Simulation summary

Within LDA, 4H-Si (P63/mmc) is found to have a lowest optical phonon at the zone centre (negative if imaginary) of 84.86 cm⁻¹. CaFe2OS2 (Pmmn) was studied in SevenNet-0 (machine-learned potential), where its lowest optical phonon at the zone centre (negative if imaginary) equals -25.09 cm⁻¹. Within PET-OMat-S (machine-learned potential), AsAl2BN4 (Pm) is found to have a lowest optical phonon at the zone centre (negative if imaginary) of 132.9 cm⁻¹. Within PBE, a nanosheet of TiSSe is found to have a lowest optical phonon at the zone centre (negative if imaginary) of 119.4 cm⁻¹. Within PET-OMAD-S (machine-learned potential), MgSiN2 (R3m) is found to have a lowest optical phonon at the zone centre (negative if imaginary) of 186.1 cm⁻¹. In the lab, unstrained NaBr (Fm-3m) shows a refractive index of 1.613 (long-wavelength limit, n infinity). In the lab, unstrained NaBr (NaCl type, Fm-3m) shows an electronic permittivity of 2.62. Within PBEsol, rocksalt NaBr (Fm-3m) (-2.4% biaxial strain in the (001) plane) is found to have a lowest optical phonon at the zone centre (negative if imaginary) of 119.8 cm⁻¹, a mean electronic relative permittivity of 2.981, a long-wavelength refractive index (mean over directions) of 1.726 and a birefringence (extraordinary less ordinary index) of 0.003. Within PET-OMAD-S (machine-learned potential), W2ReO9 (Cmmm) is found to have a lowest optical phonon at the zone centre (negative if imaginary) of -54.63 cm⁻¹. Within PET-OMat-S+D3(BJ) (machine-learned potential), α-quartz SiO2 is found to have a lowest optical phonon at the zone centre (negative if imaginary) of 125.2 cm⁻¹. Within PW91, a nanosheet of PtO2 is found to have a lowest optical phonon at the zone centre (negative if imaginary) of 492.2 cm⁻¹. SiGe5 (I-4m2) (at 1.5 GPa) was studied in LDA, where its lowest optical phonon at the zone centre (negative if imaginary) equals 76.27 cm⁻¹. hcp Mg (P63/mmc) (+0.75% uniaxial strain along [11-20]) was studied in PBEsol, where its lowest optical phonon at the zone centre (negative if imaginary) equals 126.4 cm⁻¹. NbMo2 (P-3m1) (+3% shear strain between [1-100] and [0001]) was studied in PET-OMat-S (machine-learned potential), where its lowest optical phonon at the zone centre (negative if imaginary) equals 195.4 cm⁻¹. Within PET-OMat-S (machine-learned potential), ordered Y2Ga0.5Al0.5Sb3 (Pm) is found to have a lowest optical phonon at the zone centre (negative if imaginary) of 27.09 cm⁻¹. Within PBE, 2H-LiNbS2 is found to have a lowest optical phonon at the zone centre (negative if imaginary) of 57.17 cm⁻¹, a mean electronic relative permittivity of 12.03 and a long-wavelength refractive index (mean over directions) of 3.469. Within PET-OMAD-S+D3(BJ) (machine-learned potential), RbCdSb (P4/nmm) (+1.2% biaxial strain in the (001) plane) is found to have a lowest optical phonon at the zone centre (negative if imaginary) of 39.04 cm⁻¹. A nanosheet of NbWTe4 (+2% biaxial strain in its plane) was studied in PBE, where its lowest optical phonon at the zone centre (negative if imaginary) equals 66.21 cm⁻¹. Within r2SCAN, In2GaP3 (Imm2) is found to have a lowest optical phonon at the zone centre (negative if imaginary) of 70.38 cm⁻¹. Within PBEsol, a nanosheet of WS2 (+2% biaxial strain in its plane) is found to have a lowest optical phonon at the zone centre (negative if imaginary) of 289.6 cm⁻¹. Within MACE-MPA-0+D3(BJ) (machine-learned potential), KLaZr2O6 (Pmm2) is found to have a lowest optical phonon at the zone centre (negative if imaginary) of 49.13 cm⁻¹. Within r2SCAN, AlCu (Pmmn) (+3.6% biaxial strain in the (010) plane, other dimensions held) is found to have a lowest optical phonon at the zone centre (negative if imaginary) of 113.4 cm⁻¹. Within EAM (force field), Co2Cu3Al2 (R3m) is found to have a lowest optical phonon at the zone centre (negative if imaginary) of 37.53 cm⁻¹. Within PBE+D3(BJ), HP3-SiS2 (+1.5% biaxial strain in the (001) plane, other dimensions held) is found to have a lowest optical phonon at the zone centre (negative if imaginary) of 127.7 cm⁻¹. As2SeTe2 (C2/m) was studied in PET-OMat-S+D3(BJ) (machine-learned potential), where its lowest optical phonon at the zone centre (negative if imaginary) equals 39.50 cm⁻¹. Within EAM (force field), TiTa (Cmmm) (+2.4% uniaxial strain along [100]) is found to have a lowest optical phonon at the zone centre (negative if imaginary) of 75.25 cm⁻¹.